r²SCAN predicts that an osmium substitutional on carbon (Os(C)) in molybdenum monocarbide (space group P-6m2, hexagonal) (chemical-potential range limited by precipitation of the pure elements or by vacancies forming spontaneously, without other compounds as competing phases) (remark: not checked against measurements) has a solution energy (Mo-rich, Os from bulk Os) of 6.99 eV and a solution energy (C-rich, Os from bulk Os) of 7.42 eV.

r²SCAN predicts that a beryllium substitutional on ruthenium (Be(Ru)) in ruthenium monosilicide (space group Pm-3m, cubic) (remark: not checked against measurements) has a solution energy (against bulk Be and bulk Ru) of 2.94 eV.